DFT results

gas-phase electron-impact dissociative ionization e + PCl$_4$ → PCl$_3$⁺ + Cl + 2e / B2GP-PLYP-D3(BJ)//ωB97X-D3(BJ) (remark: not checked against measurements) / thermochemical threshold energy at 0 K: 10.60 eV
gas-phase dissociative ionization e⁻ + SnH(OMe)3 → SnH(OMe)2 + OCH3⁺ (rearranged) + 2 e⁻ / r²SCAN-D4//ωB97X-D3(BJ) (remark: not checked against measurements) / thermochemical threshold energy at 0 K: 10.39 eV
gas-phase ion-pair dissociation e⁻ + MoBr$_2$(CO) → MoBr(CO)⁺ + Br⁻ + e⁻ / ωB97M-V//ωB97X-D3(BJ) (remark: not checked against measurements) / thermochemical threshold energy at 0 K: 7.60 eV
gas-phase DEA reaction LaCl$_2$(SH) + e⁻ → LaCl(SH)⁻ + Cl / B2GP-PLYP-D3(BJ)//ωB97X-D3(BJ) (remark: not checked against measurements) / thermochemical threshold energy at 0 K: 3.99 eV
the gas-phase dissociative electron attachment e⁻ + RhCp(cod) → Rh(cod) + Cp⁻, cod: 1,5-cyclooctadiene / B2GP-PLYP-D3(BJ)//ωB97X-D3(BJ) (remark: not checked against measurements) / thermochemical threshold energy at 0 K: 2.47 eV
the gas-phase dissociative electron attachment e⁻ + MoCpCl(CO)2 → MoCp(CO)2⁻ + Cl / PBE0-D3(BJ)//ωB97X-D3(BJ) (remark: not checked against measurements; a ground state's spin is unsure) / thermochemical threshold energy at 0 K: 2.32 eV
gas-phase DEA reaction GeCl$_4$ + e⁻ → GeCl$_3$⁻ + Cl / B2GP-PLYP-D3(BJ)//ωB97X-D3(BJ) (remark: not checked against measurements) / thermochemical threshold energy at 0 K: -0.05 eV
gas-phase ion-pair formation e⁻ + GaH(OEt) → GaH⁻ + OEt⁺ (rearranged) + e⁻ / PBE0-D3(BJ)//ωB97X-D3(BJ) (remark: not checked against measurements) / thermochemical threshold energy at 0 K: 8.44 eV
gas-phase DI process e⁻ + In(OH)$_3$ → 2e⁻ + In(OH)$_2$⁺ + OH / B2GP-PLYP-D3(BJ)//ωB97X-D3(BJ) (remark: not checked against measurements) / thermochemical threshold energy at 0 K: 11.20 eV
gas-phase electron-impact dissociative ionization MoF$_5$ + e⁻ → F⁺ + MoF$_4$ + 2e⁻ / CCSD(T)//ωB97X-D3(BJ) (remark: not checked against measurements; some of this molecule's thresholds have a large triples correction) / thermochemical threshold energy at 0 K: 21.34 eV
gas-phase dissociative ionization e⁻ + InMe2(SMe) → InMe2⁺ + SMe + 2 e⁻ / CCSD(T)//ωB97X-D3(BJ) (remark: not checked against measurements) / thermochemical threshold energy at 0 K: 9.02 eV
gas-phase dissociative ionization e⁻ + GaMe2(PH3) → GaMe(PH3) + CH3⁺ + 2 e⁻ / B2GP-PLYP-D3(BJ)//ωB97X-D3(BJ) (remark: not checked against measurements) / thermochemical threshold energy at 0 K: 11.32 eV